| compound | space group | system | functional | remark | result |
|---|---|---|---|---|---|
| Cd5HgSe4Te2 | P3m1 | +4.5% uniaxial strain along [11-20] | GAM | - | minimum optical phonon frequency ω_min at the Γ point (imaginary modes negative) 16.37 1/cm |
| ordered WSe1.5Te0.5 | Imm2 | - | rVV10 | - | formation energy per atom -0.32 eV/atom |
| NbV3Ni4 | I4mm | - | r²SCAN | - | D(E) averaged from about 0.4 eV below to about 0.4 eV above EF 0.838 states/eV per atom; highest zone-center phonon frequency of the computed cell 302.4 1/cm; formation energy referenced to the P4/nmm phases of NbNi and VNi 26.23 meV/atom |
| CsKS | F-43m | - | MS2 | - | mean atomic volume 39.9 Å³/atom |
| ZrNbN2 | C2/m | - | r²SCAN | - | lattice parameter along the a axis 4.498 Å; unit cell dimension b 4.496 Å; cell parameter along the c axis 4.501 Å; calculated density 7.740 g/cm3; average nearest-neighbor distance 2.248 Å; mean interatomic distance between niobium and its 6 nearest neighbouring atoms 2.249 Å |
| K2YO6I | Fm-3m | - | r²SCAN+rVV10 | - | formation energy per atom -2.07 eV/atom |
| Cs4SeS5 | Cm | - | r²SCAN | without LO-TO splitting | highest phonon wavenumber at q = 0 (without LO–TO splitting) 462 1/cm |
| Mg3Sr | Fm-3m | - | MACE-MPA-0 (machine-learned potential) | - | mean atomic volume 28.2 Å³/atom |
| ordered Mg0.5Zn0.5O | Cmmm | (001)-plane biaxial strain: +1.5% | GGA-PBEsol | - | mean atomic volume 12.6 Å³/atom |
| YAgTe2 | P-3m1 | - | PET-OMAD-S+D3(BJ) (machine-learned potential) | - | bulk modulus B0 61 GPa |
| TaVPt6 | Cmmm | (001)-plane biaxial strain: +2.4% | HSE | - | magnetization M 0.20 Bohr magnetons per atom |
| AuIrO2 | P63/mmc | - | GGA-PBEsol | - | Voigt–Reuss–Hill shear modulus 45.10 GPa; aggregate Young's modulus Y (VRH) 125.8 GPa; C11 265.0 GPa; C12 139.5 GPa; C13 171.0 GPa |
| InGa2Te2Se | Cm | - | MACE-MPA-0+D3(BJ) (machine-learned potential) | - | formation energy per atom -0.34 eV/atom |
| HfVSi2C4 | P3m1 | - | GGA-PBEsol | - | minimum optical phonon frequency ω_min at the Γ point (imaginary modes negative) 64.01 1/cm |
| NaBiSe2 | R-3m | at the lattice parameters of NaErSe2 | HSE | - | computed direct band gap 1.865 eV |
| La2OsPd | Amm2 | - | r²SCAN | - | D(E) averaged from about 0.2 eV below to about 0.2 eV above EF 0.380 states/eV per atom; Drude ħω_p (rms average over x, y and z) 3.053 eV; product of resistivity and electron mean free path, averaged over directions 26.24 10⁻¹⁶ Ω m² |